Computed values

[GGA-PBE] CoCu [P6_3/mmc]: net magnetization = 0.78 μB per atom